Calculated properties

Within DFT-r2SCAN, Sb on Ni's site in NiAl (Pm-3m) is found to have a q_Bader(Sb) of -1.49 e, a Sb magnetic moment of 0 μ_B, an Ω_rel of 15.9 Å3, a d_min(Sb-Al) of 2.68 Å and a d_min(Sb-Ni) of 2.84 Å. Within DFT-r2SCAN, the point defect Sb_Ti in titanium silicon carbide (P6_3/mmc) (lowest-energy inequivalent site) is found to have a q_Bader(Sb) of 0.87 e, a Sb magnetic moment of 0 μ_B, an Ω_rel of 8.0 Å3, a d_min(Sb-C) of 2.30 Å and a d_min(Sb-Si) of 2.87 Å. Within DFT-r2SCAN, one extra Sb atom in zirconium disilicide (Cmcm) (occupying a Si site after displacing its Si atom) is found to have a q_Bader(Sb) of -0.56 e, a Sb magnetic moment of 0 μ_B, an Ω_rel of 25.7 Å3, a d_min(Sb-Si) of 2.69 Å and a d_min(Sb-Zr) of 2.87 Å. Within DFT-r2SCAN, the point defect Sb_Ta in tantalum nitride Ta5N6 (P6_3/mcm) (lowest-energy inequivalent site) is found to have a q_Bader(Sb) of 2.09 e, a Sb magnetic moment of 0 μ_B, an Ω_rel of 7.0 Å3 and a d_min(Sb-N) of 2.18 Å. A Sb atom (in C6H18ClGaSbSi2; bonded to Ga and 2 Si) of the adsorbed product of the step O-GaCl2* + Sb(SiMe3)3 → O-GaCl(Sb(SiMe3)2)* + SiMe3Cl (earlier: GaCl3 monomer binds at O-H and loses Cl as HCl) on α-cristobalite SiO2(101) surface with 4.9 single silanol groups per nm² (θ = 0.61 nm⁻²) was studied in r2SCAN on r2SCAN+rVV10 geometries (remark: the product may have lower forms), where its ground-state partial charge on Sb from Bader analysis equals -0.44 e. The point defect Sb_Ta in tantalum nitride (P-6m2) was studied in DFT-r2SCAN, where its q_Bader(Sb) equals 0.85 e, its Sb magnetic moment equals 0 μ_B, its Ω_rel equals 4.9 Å3, its d_min(Sb-N) equals 2.38 Å and its d_min(Sb-Ta) equals 2.91 Å. Within DFT-r2SCAN, interstitial Sb diffusion in niobium disilicide (P6_222) is found to have a QTAIM (Bader) net atomic charge of Sb at the saddle point of -0.42 e, a Sb magnetic moment at the saddle point of 0 μ_B, a saddle-point relaxation volume of 29.2 Å3, a nearest antimony-silicon distance at the transition state of 2.51 Å and a nearest antimony-niobium distance at the transition state of 2.60 Å. interstitial Sb in amorphous Ni50Ta50 (initially placed in the largest voids and relaxed, averaged over sites) was studied in DFT-r2SCAN (remark: a learned potential made the glass), where its atoms-in-molecules (AIM) charge on Sb in its relaxed site equals -0.62 e, its atoms-in-molecules (AIM) volume of Sb at its stable site equals 20.9 Å3, its magnetic moment of Sb at rest equals 0 μ_B and its shortest interatomic distance from Sb after relaxation equals 2.47 Å. Within DFT-r2SCAN, the point defect Sb_Ru in ruthenium (P6_3/mmc) is found to have a q_Bader(Sb) of 0.45 e, a Sb magnetic moment of 0 μ_B and a d_min(Sb-Ru) of 2.71 Å.